First-principles data

spin-polarised G0W0 from r²SCAN (with PBEsol+U's spin-orbit coupling added) run on VCaO2 in R-3m, rhombohedral, start: r²SCAN finished: G0W0 quasiparticle band gap including spin-orbit coupling (r2SCAN starting point) = 2.87 eV, conduction band edge spin splitting (r2SCAN+G0W0 with SOC) = 0.00 eV, position of the lowest empty d state relative to the CBM from r²SCAN-based G₀W₀ with spin-orbit coupling = 0.06 eV
spin-polarised G0W0 from r²SCAN (with r²SCAN+U's spin-orbit coupling added) run on VMg3S4 in Cmmm, orthorhombic, start: r²SCAN finished: G0W0 quasiparticle band gap including spin-orbit coupling (r2SCAN starting point) = 2.51 eV, conduction band edge spin splitting (r2SCAN+G0W0 with SOC) = 0.00 eV, position of the lowest empty d state relative to the CBM from r²SCAN-based G₀W₀ with spin-orbit coupling = 0.29 eV
spin-polarised G0W0 from r²SCAN (with r²SCAN+U's spin-orbit coupling added) run on βII-CoLi2SiO4, start: r²SCAN finished: G0W0 quasiparticle band gap including spin-orbit coupling (r2SCAN starting point) = 5.08 eV, conduction band edge spin splitting (r2SCAN+G0W0 with SOC) = 0.00 eV, position of the lowest empty d state relative to the CBM from r²SCAN-based G₀W₀ with spin-orbit coupling = 0.02 eV
spin-polarised G0W0 from r²SCAN (with PBEsol+U's spin-orbit coupling added) run on RhFe3Zn2O8 in R-3m, rhombohedral, start: r²SCAN finished: G0W0 quasiparticle band gap including spin-orbit coupling (r2SCAN starting point) = 2.04 eV, conduction band edge spin splitting (r2SCAN+G0W0 with SOC) = 0.00 eV, position of the lowest empty d state relative to the CBM from r²SCAN-based G₀W₀ with spin-orbit coupling = 0.00 eV